Calculated properties

Within HSE06+D3(BJ), Zr substituting for Ti in TiS3 (P21/m) (1 in 8) (remark: doubtful: it includes the strain energy of another functional's geometry) is found to have a substitution energy of -1.0 eV.
W4NbSi10 (I4/mmm) was studied in BEEF-vdW, where its density of states within about 0.4 eV of the Fermi level equals 0.193 states/eV per atom.
Ta2Sr3Ba3N6 (Pm) was studied in PET-MAD-S 1.6+D3(BJ) (machine-learned potential), where its bulk modulus equals 41 GPa.
The Sn_Ga defect (next to 1 Ga and 3 Te) in a sheet of Ga2TeS (1/18 substitution) was studied in r2SCAN (remark: doubtful), where its net spin moment of the cell equals 0.500 μB and its largest spin moment on one atom equals 0.105 μB.
The (11-20) surface of La3GeS2 (P-3m1) (8.5 Å film) was studied in r2SCAN+SOC (remark: doubtful: it includes the strain energy of another functional's geometry), where its surface energy equals 1.1 J/m2.
Within PBEsol, a (010)-oriented surface of Zn2Ca3As4 (C2/m) (4.1-Å-thick slab) is found to have an ionization energy of 3.8 eV.
Within HLE17, a sheet of Si2Te (Cmcm) (1 layer) is found to have an electron affinity of 4.8 eV.
Within AM05+U, CuMgSrF8 (Cm) (remark: doubtful: the gap is so narrow that the bands may be inverted) is found to have a mean electron effective mass of 3.65 m_e.
Within HSE12, the Ba_Sr defect (site 3 of 3) in Fe4CaSr3O12 (Amm2) (1/6 substitution) is found to have a density of states within about 0.4 eV of the Fermi level of 0.067 states/eV per atom, a spin polarisation near the Fermi level of 99.86 %, a net spin moment of the cell of 32 μB and a largest spin moment on one atom of 3.732 μB.
Within HSE06, the Br_Cl defect (3-fold site) in BeCsCl3 (C2/m) (1/18 substitution) is found to have a lattice constant a of 11.67 Å, a lattice constant b of 9.062 Å, a lattice constant c of 5.753 Å, a mean distance from the doped site to its 2 nearest neighbours of 2.256 Å and a change in volume per atom of 0.760 %.
Within BEEF-vdW, a thin film exposing the (110) face of InCu2Mg (ca. 11 Å thick, outermost copper exchanged for silver) is found to have a density of states within about 0.2 eV of the Fermi level of 0.291 states/eV per atom.
Within PBEsol, Al2Mg3Se6 (R3) is found to have a calculated widest gap near the Fermi level of 2.080 eV and a calculated gap between filled and empty levels of 2.080 eV.
Within r2SCAN, a (10-10)-oriented surface of CuAu2 (P-62m) (13.0-Å-thick slab) is found to have a density of states within about 0.2 eV of the Fermi level of 0.287 states/eV per atom.
Within r2SCAN, the neutral Ti_i defect in Ti4N (Pm-3m) (35-atom cell, N-rich growth conditions) is found to have a formation energy of 4.8 eV.
Within r2SCAN, the neutral V_La defect (site 1 of 2) in Zn7Cu4La3 (C2/m) (28-atom simulation cell) is found to have a density of states within about 0.4 eV of the Fermi level of 0.506 states/eV per atom.
Within PBEsol, the Co_Pt defect in Pd5PtLa2 (Pbam) (1/4 substitution) is found to have a lattice constant a of 5.865 Å, a lattice constant b of 11.73 Å, a lattice constant c of 4.151 Å, a mean distance from the doped site to its 12 nearest neighbours of 2.905 Å and a change in volume per atom of -0.457 %.
Within SevenNet-l3i5 (machine-learned potential), La substituting for V in AlB2-type VB2 (P6/mmm) (1 in 8) is found to have a substitution energy of 4.4 eV.
A (100)-oriented surface of PdCs2I2Cl4 (I4/mmm) (16.1-Å-thick slab) was studied in TM, where its calculated band gap equals 1.2 eV.
Within HSEsol+SOC, Sn3TiS3Se5 (Pm) is found to have a calculated band gap of 0.7 eV.
Pt4BiSb3Se4 (Cm) was studied in LDA (remark: doubtful: it includes the strain energy of another functional's geometry), where its formation energy equals -0.3 eV/atom.
Al2Pt2Ba (I4/mmm) was studied in r2SCAN, where its formation energy equals -1.0 eV/atom.
The (0001) surface of Mg4NiCu2 (R-3m) (21.0 Å film) was studied in LDA (remark: doubtful: it includes the strain energy of another functional's geometry), where its surface energy equals 0.9 J/m2.
ZnAuPd2 (P4/mmm) was studied in r2SCAN, where its lattice constant a equals 2.943 Å, its lattice constant c equals 6.952 Å, its density equals 13.10 g/cm³, its mean distance to the nearest neighbour equals 2.653 Å and its mean distance from Pd to its 13 nearest neighbours equals 2.814 Å.
The (010) surface of Mo3CoNi2Si3 (Imm2) (8.1 Å film) was studied in HSE06, where its work function equals 4.6 eV.
A (001)-oriented surface of CuCo5Ti6 (Immm) (12.5-Å-thick slab) was studied in PBEsol, where its net magnetic moment equals 0.1 μB/atom.
Within MS1, Se substituting for P in IrPTe (Pca21) (1 in 8) (remark: doubtful: it includes the strain energy of another functional's geometry) is found to have a substitution energy of 1.2 eV.
Within r2SCAN, a (010)-oriented surface of CuSbSe (Pnma) (4.1-Å-thick slab) is found to have a mean distance to the nearest neighbour of 2.410 Å, a distance between the film's outermost nuclei of 2.430 Å and a shortest distance between two atoms of 2.306 Å.
Within PBEsol, a (110)-oriented surface of In4NiCa (Cmcm) (8.5-Å-thick slab) is found to have a density of states within about 0.2 eV of the Fermi level of 0.627 states/eV per atom.
Within AM05, Fe3MoSi2 (P4/mmm) is found to have a density of states within about 0.4 eV of the Fermi level of 0.655 states/eV per atom.
Within HSE06, the Ni_Co defect in olivine CoPO4 (doped with 25% nickel) (remark: not the ground state) is found to have a lattice constant a of 9.566 Å, a lattice constant b of 5.798 Å, a lattice constant c of 4.773 Å, a mean distance from the doped site to its 6 nearest neighbours of 2.002 Å and a change in volume per atom of -2.832 %.
Within SOGGA11, In substituting for Si (site 1 of 5) in Sn3Si5Ge8 (P3m1) (1 in 15) is found to have a calculated gap between filled and empty levels of 0.000 eV.
Within r2SCAN, Mn2TiO6 (P-31m) (remark: not the ground state) is found to have a calculated band gap of 1.5 eV.